Simulation summary

* CoAgCu₂ (#10): PBE density 9.194 g/cm³, mean distance to the nearest neighbour 2.621 Å, lattice constant a 4.615 Å, lattice constant b 2.621 Å, lattice constant c 4.664 Å, β of the conventional cell 109.8 °